Computed values

rhombohedral Tl₄Y₃PuSe₈ (R-3m, rhombohedral) by r2SCAN+rVV10 → calculated bandgap energy 0.93 eV
Cs3Al2P3 (P21/m) by r2SCAN+rVV10 → calculated bandgap energy 1.52 eV